Calculated properties

r²SCAN run on tetragonal La3W2N6 in #139 finished: formation energy from the elements = -1.3 eV per atom
r2SCAN+rVV10 run on rhombohedral FrNdSe2 in #166 finished: formation energy from the elements = -2.0 eV per atom
r²SCAN run on SrSc4Al5 in P4/mmm finished: formation energy from the elements = -0.4 eV per atom
r²SCAN run on Ti2TaMo3 in Cmmm finished: formation energy from the elements = -0.1 eV per atom
r2SCAN+rVV10 run on monoclinic RbFeNbTe3 in #11 finished: formation energy from the elements = -0.6 eV per atom
r²SCAN run on cubic RhPdCuGa in #216 finished: formation energy from the elements = -0.5 eV per atom
r²SCAN run on tetragonal Ce2Ni3BeSi4 in #115 finished: formation energy from the elements = -0.8 eV per atom
r2SCAN+U run on monoclinic Ga2UCl6 in #14 finished: formation energy from the elements = -1.5 eV per atom
r²SCAN run on orthorhombic Rh2IrPt2 in #71 finished: formation energy from the elements = 0.0 eV per atom
r2SCAN+rVV10 run on rhombohedral K3Pm3ThSe8 in #166 finished: formation energy from the elements = -2.0 eV per atom
r²SCAN run on Y2Rh6B in Fm-3m finished: formation energy from the elements = -0.8 eV per atom
r²SCAN run on Ni3In2Te2 in R-3m finished: formation energy from the elements = -0.1 eV per atom